Task: estimate the HSEsol result for Ag7Bi8Br48Cs16In [R3].
Answer: V/N 35.6 Å³/atom

Task: estimate the r2SCAN result for C20CuHf8Nb4S16Ti20 [P3m1].
Answer: V/N 13.5 Å³/atom

Q: What does HSE06 give for Ca7CuO12V4 [P3m1]?
A: The V/N is 12.1 Å³/atom.

Task: estimate the r2SCAN result for HfKS4Y [Pmma].
Answer: V/N 27.1 Å³/atom

Task: estimate the r2SCAN result for Sn2GeO6 [Pbcn].
Answer: V/N 10.9 Å³/atom

Task: estimate the r2SCAN result for Ba3Nb32O56V [P1].
Answer: V/N 12.5 Å³/atom

Task: estimate the r2SCAN result for Mg4NiO5 [Fdd2].
Answer: V/N 9.4 Å³/atom

Task: estimate the r2SCAN+rVV10 result for AlH3NO7PS [P3].
Answer: V/N 10.2 Å³/atom

Task: estimate the r2SCAN+rVV10 result for In20IrSb19 [I-4].
Answer: V/N 34.2 Å³/atom

Task: estimate the r2SCAN+rVV10 result for Cu3ISe48Ti24Zn [Pm].
Answer: V/N 24.1 Å³/atom

Q: What does r2SCAN give for magnetoplumbite-type Al12O19Pb?
A: The V/N is 9.2 Å³/atom.

Task: estimate the r2SCAN+U result for GdNiO3 [Pnma].
Answer: V/N 10.8 Å³/atom